Calculated properties

When YZnIn5 (P4/mmm) is calculated with hybrid DFT (HSE06), the density of states within about 0.2 eV of the Fermi energy is 0.329 states/eV per atom. We ran DFT-PBEsol on Ca2AuCu (P4/mmm) and found that its density of states within about 0.2 eV of the Fermi energy is 0.680 states/eV per atom, its ⟨v_F⟩ is 6.219 10⁵ m/s, its Voigt–Reuss–Hill shear modulus is 22.74 GPa, its Young's modulus E in the Hill approximation is 59.34 GPa, its elastic stiffness coefficient c11 is 83.02 GPa and its elastic stiffness coefficient c12 is 28.75 GPa. When SrPt3Ga2 (P6/mmm) is calculated with DFT-PBEsol, the density of states within about 0.2 eV of the Fermi energy is 0.254 states/eV per atom. When TiCu3 (Pmmn) (uniaxial strain ∥ [100]: -1.5%, transverse dimensions constant) is calculated with DFT (LDA), the density of states within about 0.2 eV of the Fermi energy is 0.658 states/eV per atom. We ran DFT (LDA) on Sn2S2SeTe (P3m1) (+0.5% uniaxial deformation along [1-100]) and found that its density of states within about 0.2 eV of the Fermi energy is 0.234 states/eV per atom. When YRhAu2 (P4/mmm) is calculated with optB86b-vdW, the density of states within about 0.2 eV of the Fermi energy is 0.152 states/eV per atom and the ⟨v_F⟩ is 6.372 10⁵ m/s. When TaWRu (Amm2) is calculated with r2SCAN+SOC, the density of states within about 0.2 eV of the Fermi energy is 0.773 states/eV per atom. We ran DFT (r2SCAN) on CdLa3O (Pm-3m) (remark: doubtful) and found that its density of states within about 0.2 eV of the Fermi energy is 0.619 states/eV per atom. We ran DFT-PBEsol on TiW2Pt2Al3 (P4mm) and found that its density of states within about 0.2 eV of the Fermi energy is 0.502 states/eV per atom, its Voigt–Reuss–Hill shear modulus is 63.52 GPa, its Young's modulus E in the Hill approximation is 171.8 GPa, its elastic stiffness coefficient c11 is 217.1 GPa, its elastic stiffness coefficient c12 is 177.8 GPa and its elastic stiffness coefficient c13 is 158.1 GPa. When MoFeCoPb (F-43m) is calculated with DFT-PBEsol, the density of states within about 0.2 eV of the Fermi energy is 0.881 states/eV per atom, the ⟨v_F⟩ is 2.013 10⁵ m/s, the spin polarisation of the electronic states near the Fermi level is 67.66 %, the Voigt–Reuss–Hill shear modulus is 47.76 GPa, the Young's modulus E in the Hill approximation is 132.7 GPa and the elastic stiffness coefficient c11 is 234.3 GPa. We ran LAK on SrMgAuAg (R3m) and found that its density of states within about 0.2 eV of the Fermi energy is 0.446 states/eV per atom and its ⟨v_F⟩ is 7.556 10⁵ m/s. We ran hybrid DFT (HSE06) on CoPt2Ni (P2/m) (+2.4% biaxial strain in the (001) plane) and found that its density of states within about 0.2 eV of the Fermi energy is 0.314 states/eV per atom, its spin polarisation of the electronic states near the Fermi level is -8.29 %, its highest spin moment of any atom is 2.292 Bohr magnetons, its energy relative to the unstrained structure is 19.77 meV/atom and its average in-plane stress (tensile positive) is 8.945 GPa. We ran hybrid DFT (HSE06) on MgZr3N (Pmmm) (-1.2% biaxial strain in the (100) plane) and found that its density of states within about 0.2 eV of the Fermi energy is 0.349 states/eV per atom, its energy relative to the unstrained structure is 4.317 meV/atom and its average in-plane stress (tensile positive) is -3.127 GPa. We ran hybrid DFT (HSE06) on HfRuFe4 (F-43m) and found that its density of states within about 0.2 eV of the Fermi energy is 0.242 states/eV per atom, its spin polarisation of the electronic states near the Fermi level is 41.20 %, its Voigt–Reuss–Hill shear modulus is 90.32 GPa, its Young's modulus E in the Hill approximation is 230.1 GPa, its elastic stiffness coefficient c11 is 294.6 GPa and its elastic stiffness coefficient c12 is 106.9 GPa. We ran r2SCAN+D3(BJ) on SnPt2Se6 (P-3m1) (at 8 gigapascals) and found that its density of states within about 0.2 eV of the Fermi energy is 0.169 states/eV per atom. When MoNiSi (Imma) (at the lattice parameters of MoNiGa) is calculated with SOGGA, the density of states within about 0.2 eV of the Fermi energy is 0.681 states/eV per atom. We ran HISS on Ba2ZnAl (R3m) and found that its density of states within about 0.2 eV of the Fermi energy is 0.955 states/eV per atom and its ⟨v_F⟩ is 2.315 10⁵ m/s. When Ru3Mo3N4 (P4mm) (on the lattice of Nb3Mo3N4) is calculated with hybrid DFT (HSE06), the density of states within about 0.2 eV of the Fermi energy is 0.396 states/eV per atom, the spin polarisation of the electronic states near the Fermi level is -38.34 % and the highest spin moment of any atom is 1.232 Bohr magnetons. We ran DFT (r2SCAN) on ZrV3C4 (Pm-3m) and found that its density of states within about 0.2 eV of the Fermi energy is 0.544 states/eV per atom, its Voigt–Reuss–Hill shear modulus is 195.3 GPa, its Young's modulus E in the Hill approximation is 474.8 GPa, its elastic stiffness coefficient c11 is 565.6 GPa, its elastic stiffness coefficient c12 is 133.8 GPa and its elastic stiffness coefficient c44 is 182.8 GPa. When CrMn2Ni (Fm-3m) (+3.6% (001) biaxial strain) is calculated with optPBE-vdW (remark: doubtful), the density of states within about 0.2 eV of the Fermi energy is 1.135 states/eV per atom, the ⟨v_F⟩ is 2.232 10⁵ m/s, the spin polarisation of the electronic states near the Fermi level is -40.62 %, the highest spin moment of any atom is 2.789 Bohr magnetons, the energy relative to the unstrained structure is 9.128 meV/atom and the average in-plane stress (tensile positive) is 4.253 GPa. When vanadium ditelluride (P-3m1) is calculated with HSE06+D3(BJ), the density of states within about 0.2 eV of the Fermi energy is 0.385 states/eV per atom, the spin polarisation of the electronic states near the Fermi level is 44.26 % and the highest spin moment of any atom is 1.832 Bohr magnetons. When hafnium monosilicide (Cmcm) is calculated with optB88-vdW, the density of states within about 0.2 eV of the Fermi energy is 0.251 states/eV per atom. When Mg3PtSi3Ge2 (P-62m) is calculated with HISS, the density of states within about 0.2 eV of the Fermi energy is 0.245 states/eV per atom. We ran DFT (r2SCAN) on Y2RhGe (Amm2) and found that its density of states within about 0.2 eV of the Fermi energy is 0.664 states/eV per atom and its ⟨v_F⟩ is 3.294 10⁵ m/s. When Ti3W5 (Cmmm) is calculated with AM05, the density of states within about 0.2 eV of the Fermi energy is 1.190 states/eV per atom. We ran AM05 on TaTiMo2 (C2/m) (at the lattice parameters of TaWMo2) and found that its density of states within about 0.2 eV of the Fermi energy is 1.167 states/eV per atom and its ⟨v_F⟩ is 4.441 10⁵ m/s. We ran r2SCAN+rVV10 on HfTeSe (C2/m) (at 4 GPa) and found that its density of states within about 0.2 eV of the Fermi energy is 0.100 states/eV per atom. When Au2CuAl (P4/mmm) is calculated with rev-vdW-DF2, the density of states within about 0.2 eV of the Fermi energy is 0.275 states/eV per atom and the ⟨v_F⟩ is 10.74 10⁵ m/s. We ran hybrid DFT (HSE06) on LaInS2 (Pmma) and found that its density of states within about 0.2 eV of the Fermi energy is 0.221 states/eV per atom. When MgPt6Sn (P4/mmm) (at the lattice parameters of MgPt6Al) is calculated with MS2, the density of states within about 0.2 eV of the Fermi energy is 0.613 states/eV per atom. When WNi (Pmma) is calculated with BLYP, the density of states within about 0.2 eV of the Fermi energy is 0.809 states/eV per atom and the ⟨v_F⟩ is 3.607 10⁵ m/s. When RhCo5 (P4/mmm) is calculated with hybrid DFT (HSE06), the density of states within about 0.2 eV of the Fermi energy is 0.486 states/eV per atom, the spin polarisation of the electronic states near the Fermi level is -55.90 % and the highest spin moment of any atom is 2.131 Bohr magnetons.